compound & space group & case & method & remark & result \\
\hline
zinc blende GaN & F4̄3m, no. 216 & zirconium replacing gallium, site fraction 1/16 & HSE06 & doubtful: it includes the strain energy of another functional's geometry & substitutional energy 0.36 eV \\
WMoCr & P3m1, no. 156 & - & PBEsol & - & mean atomic volume 14.1 A^3/atom \\
CsTe & Pbam, no. 55 & - & PBEsol & - & mean atomic volume 42.7 A^3/atom \\
AuCuInSn₃ & P3m1, no. 156 & arsenic replacing tin (site 4 of 6), site fraction 1/18 & LDA & doubtful: it includes the strain energy of another functional's geometry & substitutional energy 0.21 eV \\
cementite-type Cr₃C(010) slab & - & t_film = 16.5 Å & HSE12s & - & calculated bandgap energy 0.00 eV \\
RuCu₈Al₃ & P3m1, no. 156 & neutral aluminum on the copper site (site 2 of 8), 36-site supercell & BEEF-vdW & - & density of states N(E) averaged over approximately E_F ± 0.4 eV 0.386 states/eV per atom \\
Hf₂TaIr & P4/mmm, no. 123 & neutral iridium vacancy defect, 32-site supercell & rev-vdW-DF2 & - & density of states N(E) averaged over approximately E_F ± 0.4 eV 0.874 states/eV per atom \\
rock salt RuH(001) slab & - & t_film = 11.9 Å & HSE06 & - & density of states N(E) averaged over approximately E_F ± 0.2 eV 0.460 states/eV per atom \\
Cd₂OSe(100) slab & Pnma, no. 62 & t_film = 15.0 Å & HSE06 & - & calculated bandgap energy 0.82 eV \\
CuC₂N₃ & Cmcm, no. 63 & - & M06-2X & - & calculated widest band gap in the vicinity of the Fermi level 6.120 eV; calculated gap between the highest occupied and lowest unoccupied levels 6.120 eV \\
BaLa₂RuO₆ & R3̄, no. 148 & neutral hydrogen interstitial, 40-site supercell & PBEsol & doubtful & calculated widest band gap in the vicinity of the Fermi level 1.330 eV \\
TiVO₄(001) slab & Pmma, no. 51 & t_film = 9.4 Å & BEEF-vdW & - & net magnetization 0.17 μ_B/atom \\
SrNiGe₂(001) slab & Cmcm, no. 63 & t_film = 6.3 Å & LDA & - & density of states N(E) averaged over approximately E_F ± 0.2 eV 0.705 states/eV per atom \\
HfZr₂SnO₈ & P4̄2m, no. 111 & - & r2SCAN & - & electron band mass 1.24 mₑ \\
RhCo₇ & P6̄m2, no. 187 & iridium replacing cobalt (site 1 of 3), site fraction 1/21 & r2SCAN-L & doubtful: it includes the strain energy of another functional's geometry & substitutional energy -0.01 eV \\
Zr₃CoRh₂Cu₃Si₆ & F222, no. 22 & - & PBEsol & - & E_f -0.76 eV per atom \\